Computed values

r2SCAN meta-GGA predicts that the (101̄5)[12̄10] symmetric tilt grain boundary in hcp Ru (tension normal to the boundary at 0 K, lateral lattice fixed, 60-site bicrystal, minimum width 2.7 Å, boundary spacing 12 Å, 450 eV cutoff) has an average of the two in-plane normal stresses at the normal-stress maximum, tension positive of 13.3 GPa and a shear stress on the boundary plane at the peak normal stress of 0.0 GPa.